Computed values

- In<sub>4</sub>Te<sub>2</sub>SeS in R3m, #160, biaxially strained by +1.5% in the (0001) plane: PET-OMat-S+D3(BJ) (machine-learned potential) strain energy 2.644 meV/atom, avg. in-plane stress (+ = tension) 0.898 GPa
- RuNi<sub>3</sub>Cu<sub>4</sub> in Cmm2, #35, [010], [100] shear strain component = +1.12%: CHGNet 0.3.0 (machine-learned potential) strain energy 0.386 meV/atom, τ<sub>shear</sub> 0.949 GPa
- CH7N7O4 in Pc, -0.75% biaxial strain in the (001) plane: r2SCAN+D4 strain energy 0.049 meV/atom, avg. in-plane stress (+ = tension) -0.128 GPa
- Ga<sub>2</sub>Al<sub>3</sub>O<sub>8</sub> in C2/m, #12, uniaxial strain ∥ [100]: -0.5%: MACE-MPA-0 (machine-learned potential) strain energy 0.126 meV/atom, uniaxial stress (tension positive) -0.797 GPa
- Ga<sub>8</sub>P<sub>4</sub>As<sub>3</sub>Sb in P3m1, #156, uniaxial strain ∥ [11-20]: +1%: r2SCAN strain energy 0.757 meV/atom, uniaxial stress (tension positive) 1.151 GPa
- PtNi<sub>7</sub> in Cmmm, #65, biaxially strained by +2.4% in the (001) plane, cell otherwise fixed: PBEsol (remark: doubtful) strain energy 18.48 meV/atom
- SrBi<sub>2</sub>SnO<sub>6</sub> in R3, #146, biaxially strained by -2.4% in the (10-10) plane: PBEsol strain energy 4.137 meV/atom, avg. in-plane stress (+ = tension) -1.755 GPa
- Pb<sub>2</sub>CdSnSe<sub>2</sub>S<sub>2</sub> in Pm, #6, biaxially strained by +1.6% in the (100) plane: r2SCAN strain energy 2.445 meV/atom, avg. in-plane stress (+ = tension) 0.897 GPa
- PuAl<sub>3</sub> in R-3m, #166, +3.6% strain along [11-20], no Poisson relaxation: PBEsol (remark: not the ground state; doubtful) strain energy 9.742 meV/atom
- GaIn<sub>3</sub>N<sub>2</sub>Sb<sub>2</sub> in Pm, #6, uniaxial strain ∥ [001]: -1.2%: PBEsol strain energy 0.887 meV/atom, uniaxial stress (tension positive) -1.082 GPa
- Sn7Ge7Si2 in P3m1, -3% biaxial strain in the (10-10) plane, other dimensions held: PBEsol strain energy 23.70 meV/atom, avg. in-plane stress (+ = tension) -4.745 GPa
- NaSrHfNbO<sub>6</sub> in F-43m, #216, biaxially strained by +3% in the (001) plane, cell otherwise fixed: r2SCAN strain energy 31.12 meV/atom, avg. in-plane stress (+ = tension) 12.04 GPa